DFT results

r2SCAN+rVV10 shifted to the HSE06 gap predicts that C<sub>11</sub>H<sub>17</sub>Br<sub>2</sub>InN<sub>4</sub>OS [P-1] has a refractive index at long wavelengths of 1.90, an electronic permittivity of 3.63, a refractive index at 589 nm of 2.07, a birefringence at long wavelengths of 0.523, a birefringence at 589 nm of 0.858 and an onset of direct absorption at 1 per μm of 2.77 eV.
r²SCAN predicts that Sc<sub>4</sub>InC<sub>2</sub>Sb [P-6m2] has a colour CIELAB (L*) of 75, a colour CIELAB (a*) of 0.00, a colour CIELAB (b*) of 8 and a colour CIELAB (C*) of 8.